First-principles data

- a-WO3 surface (4.1 OH nm⁻²) representing the native oxide of tungsten, reaction MoO2Cl2 → MoO2Cl* + Cl*, 1.46 nm² supercell, gas pressure 10 Pa: transition-state theory on rev-vdW-DF2//r2SCAN+rVV10 (remark: this method missed its lab check on sticking probabilities; one patch of a glass that a learned potential made; the product can fall back, so it assumes a further step that takes 1 s; the saddle may be that of another motion; with estimated vibrations) log10 of the net rate per site in s⁻¹ at 150 °C, ignoring competing reactions -9.1, log10 of the net rate per site in s⁻¹ at 250 °C, ignoring competing reactions -10.0, log10 of the net rate per site in s⁻¹ at 350 °C, ignoring competing reactions -10.6, log10 of the net rate per site in s⁻¹ at 450 °C, ignoring competing reactions -11.1
- surface step Mo(OH)* + H* → Mo* + H2O* on the Mo(321) surface: rev-vdW-DF2 (remark: this method puts whole depositions too far uphill) ΔE_rxn (species adsorbed separately) 1.51 eV
- CoSi2, (331) surface, fluorite structure, unreconstructed, terrace ending in a whole Si-Co-Si layer, vicinal to (111), third lowest-energy edge termination in PBEsol at midway chemical potentials, whose least coordinated atom is Co with 4 neighbours, with 1 fewer Si atom per period than the crystal and its terraces would have: PBEsol (remark: not checked against measurements) vacuum work function 4.65 eV
- the aqueous conversion of [Zr(NO3)(OH)(H2O)5]²⁺ (dodecahedral, singlet, ligand bound by 2 O) to [Zr(NO3)(OH)(H2O)4]²⁺ (pentagonal bipyramidal, singlet, ligand bound by 2 O), balanced by liquid water; ligand, in any protonation state: nitrate: PBE0-D3(BJ)/SMD//B3LYP-D4 with no outer waters (remark: not checked against measurements) ΔG° at 25 °C -3.5 kJ mol⁻¹
- H2Se on an otherwise clean Ru(0001) surface, 0.99 intact molecules per nm²: r2SCAN+rVV10 (remark: at best metastable, as a reacted form is lower in r2SCAN+rVV10) net QTAIM charge of the adsorbate 0.15 e, adsorption-induced work function change -0.65 eV
- Sc:HfO2, monoclinic P21/c, with Sc on 6.25% of cation sites, compensating V_O on 1.56% and uncompensated V_O on 3.12% of O sites, zero stress, one Hf30Sc2O61 special quasirandom structure (SQS): LDA (remark: not checked against measurements) calculated band gap Eg (counting any defect levels) 0.76 eV
- one adsorbed Mo atom on an Rh(111) substrate: PBEsol (remark: the same calculation in r2SCAN+rVV10 missed its lab check on barriers) lowest hopping diffusion barrier 0.448 eV
- wurtzite AlN doped with 8.33% In on the cation sites, with the dopants aligned in continuous columns along the c axis, zero stress, Al44In4N48 supercell, lowest-energy unconstrained polarization switching path found for 48 formula units: PBEsol (remark: not checked against measurements) transition-state energy for polarization switching, relative to the initial polar state 90.6 meV per formula unit
- diamond cubic Si (Fd-3m), B on Si's site next to interstitial Cu, charge 0, atom: Cu with 1 B at 2.10 Å and 9 Si at 2.47 to 2.90 Å, part of the defect: HSE06 ΔSCF on r2SCAN geometries (remark: such values missed their lab check, which had only other elements; one k-point can split like atoms by about 0.3 eV) Cu 2p core-level shift with respect to the copper interstitial in the +1 charge state -0.36 eV
- reaction In(NH3)(g) + e⁻ → In⁻(g) + NH3(g): B2GP-PLYP-D3(BJ)//ωB97X-D3(BJ) (remark: not checked against measurements; an atom's spin-orbit lowering may be too small) thermodynamic energy threshold E_thr at 0 K 0.04 eV
- InGaZnO4 in the amorphous state, O atom (bonded to 2 In and 2 Ga; 3.21 Å from the defect) at an O vacancy holding two H (charge +2; as one H on metal and a hydroxyl; the missing O was bonded to 2 In, 1 Ga and 1 Zn; nearest metals Ga at 2.0 Å, In at 2.2 Å, Zn at 2.5 Å, In at 2.5 Å and Zn at 3.2 Å): r2SCAN (remark: not checked against measurements; a learned potential made the glass; without the cell's charged background, about 0.2 eV higher per unit of positive charge; with the core hole its sign may differ) initial-state O 1s binding energy relative to the average for oxygen in the defect-free film 0.39 eV, initial-state O 1s core-level binding energy shift relative to the same atom in the defect-free structure 0.16 eV
- gas-phase electron-impact dissociative ionization e + GeFCl → GeF⁺ + Cl + 2e: r2SCAN-D4//ωB97X-D3(BJ) (remark: not checked against measurements) thermodynamic energy threshold E_thr at 0 K 11.92 eV
- the gas-phase reaction NiMe2(cod) → NiMe(cod) + Me, cod: 1,5-cyclooctadiene: r2SCAN-D4//PBE0-D3(BJ) bond strength as the dissociation enthalpy at T = 298 K 199.7 kJ mol⁻¹
- gas-phase electron-impact dissociative ionization e + MgBr(NH2) → Mg(NH2)⁺ + Br + 2e: PBE0-D3(BJ)//ωB97X-D3(BJ) (remark: not checked against measurements) thermodynamic energy threshold E_thr at 0 K 11.34 eV
- R-type WSe2 homobilayer with AbA BcB stacking, +2% in-plane biaxial strain, sites labeled bottom to top, uppercase for anions and lowercase for cations: LDA (remark: not checked against measurements) van der Waals gap (distance between facing atomic planes) 3.036 Å, electrostatic potential offset between vacuum plateaus (top minus bottom) -77.0 mV, rigid-layer shear mode frequency 17.0 cm-1, interlayer breathing mode frequency in the rigid-layer approximation 26.4 cm-1, energy spacing between the highest and second-highest valence bands at K 90 meV, site-averaged interlayer electrostatic potential difference φ_upper − φ_lower -75.0 mV
- Cl substituting for Ti at the coincidence interface of C54 TiSi2(001) with bcc Ta(110), solute coverage of one atom per 1.18 nm², 6 surface cells matched to 15, twisted by 10.7°, Ta under 1.6% and 0.2% strain, shortest axis taken as a and longest as c: PBEsol (remark: the same calculation in r2SCAN missed its lab check; an idealized interface, with no sites tried inside the Ta; the conductor would break within itself first) change in Griffith work of interfacial separation per solute atom (Rice-Wang, negative if embrittling), solute on the tantalum fracture surface -3.60 eV